Formula & Space group & System & Theory & Result \\
\hline
ordered Mg$_{0.25}$Zn$_{0.75}$S & P$\bar{4}$3m & - & DFT (PBE) & V/N 21 Å³ per atom \\
ordered Hf$_{0.25}$Ti$_{0.75}$ & P$\bar{6}$m2 & using the HfZr$_{3}$ cell parameters & RPBE & electronic DOS in a window of about ±0.2 eV centered on the Fermi energy 1.392 states/eV per atom; average electron speed at the Fermi level 2.201 10⁵ m/s \\
SrTi2GeO6 & P4/mmm & at 4 GPa & B3LYP & calculated band-gap energy 3.7 eV \\
Pd$_{2}$CoNi & P$\bar{6}$m2 & - & EAM (force field) & V/N 13 Å³ per atom \\